{"formula": "amorphous InGaZnO4", "case": "Zn atom (bonded to 4 O; 3.24 Å from the defect) at an O vacancy holding one H (charge -1; as H on metal; the missing O was bonded to 2 Ga and 1 Zn; nearest metals Ga at 1.6 Å, Zn at 1.6 Å, Ga at 1.9 Å, Zn at 3.6 Å and Ga at 3.8 Å)", "xc": "LAK on r²SCAN geometries", "remark": "such values missed their lab check; a learned potential made the glass; metals trap two of the electrons, and in HSE06 such forms are almost never as stable as charge +1; includes a lasting rearrangement of the glass", "quadrupole coupling C_Q of ⁶⁷Zn [MHz]": 30.8}